DFT results

Crystal, Space group, System, lab value, Functional, Remark, Result
Hf2VRh, "Cmmm, no. 65", -, -, PBEsol, doubtful, configurational energy relative to the ordered P4/mmm structure containing 33% unlike pairs 14.90 meV/atom
CaEuTi2O6, "I-42m, no. 121", -, -, LDA, -, net magnetization 0.68 Bohr magnetons per atom
Sc5GaN6, "C2/m, no. 12", -, -, PBEsol, -, computed bandgap energy 0.16 eV
Hf2Ti2CrC5, "R-3m, no. 166", "under biaxial strain of +2% in the (0001) plane, other dimensions fixed", -, PBEsol, -, average nearest-neighbor distance 2.193 Å; minimum distance from C to its nearest neighbors 2.120 Å; distance from C to its farthest first-shell neighbor 2.279 Å
MoRu2Al, "Fm-3m, no. 225", -, -, BLYP, -, formation energy from the elements -0.32 eV per atom
Cd4SeTe3, "P3m1, no. 156", -2% biaxial strain parallel to (0001), -, PBE, without LO-TO splitting, highest Γ-point phonon frequency 177 cm⁻¹
Ag2ZnSiS4, "P-3m1, no. 164", -, -, PBE+D3(BJ), -, formation energy from the elements -0.26 eV per atom
LaLuO3, P3m1, -, -, LDA, -, V/N 13.9 Å³/atom
VPtTe4, "C2/m, no. 12", under uniaxial strain of -1.5% in the [001] direction, -, PBE+D3(BJ), -, V/N 24.5 Å³/atom
rock salt InSb, -, under uniaxial strain of -0.5% in the [111] direction, -, PET-MAD-S 1.6 (machine-learned potential), -, lowest zone-center optical phonon frequency (negative if imaginary) 97.10 cm⁻¹
ZrPt3Si4, "Pm, no. 6", +1.5% biaxial strain parallel to (001), -, PBEsol, -, V/N 16.1 Å³/atom
W2Mo2Se3Te5, "P3m1, no. 156", -, -, rev-vdW-DF2, -, V/N 23.5 Å³/atom
Lu2Pt8GaSb, "R3m, no. 160", -, -, PBEsol, -, V/N 17.6 Å³/atom
HfTi3O8, "Immm, no. 71", -, -, GFN1-xTB (tight binding), -, hole conductivity effective mass (directional harmonic mean) 0.797 m_0
TaRu3, "Pm-3m, no. 221", "uniaxial strain ∥ [110]: +1.5%, transverse dimensions constant", -, LAK, -, DOS near E_F (about ±0.2 eV) 1.129 states/eV per atom; mean carrier speed at the Fermi energy 4.723 10⁵ m/s; E(ε) − E(0) 4.259 meV/atom; tension-positive uniaxial stress 6.239 GPa
AlB3N2Sb2, "Pmm2, no. 25", -, -, rVV10, -, V/N 17.7 Å³/atom
Hf3ZrN4, "I4/mmm, no. 139", -1.2% biaxial strain parallel to (110), -, PBE, -, V/N 11.6 Å³/atom
Sr6V3FeO14, "Amm2, no. 38", -, -, PBE+U, -, a-axis lattice constant 5.560 Å; cell length b 5.535 Å; length of lattice vector c 20.38 Å
ZnSe, "R3m, no. 160", +1% biaxial strain parallel to (0001), "unstrained ZnSe (phase not stated): hole mass = 0.6 m_e (300 K, zincblende and wurtzite not distinguished)", PBE+D4, -, hole conductivity effective mass (directional harmonic mean) 0.245 m_0
MoReSe4, "P-6m2, no. 187", constrained to the MoReS4 lattice, -, rVV10, -, average nearest-neighbor distance 2.532 Å; average distance from the Se site to its 3 nearest neighbors 2.532 Å
cubic perovskite CsCaCl3, "Pm-3m, no. 221", -, -, PET-MAD-S 1.6+D3(BJ) (machine-learned potential), -, lowest zone-center optical phonon frequency (negative if imaginary) 54.53 cm⁻¹
PbSi2C3, "P3m1, no. 156", -, -, PBE, -, lowest zone-center optical phonon frequency (negative if imaginary) 101.2 cm⁻¹
Au2Zr2MnF14, "C2/m, no. 12", -, -, PBE+U, -, net magnetization 0.26 Bohr magnetons per atom
CuFeV2O7, "C2, no. 5", +0.8% biaxial strain parallel to (010), -, SevenNet-l3i5 (machine-learned potential), -, V/N 12.4 Å³/atom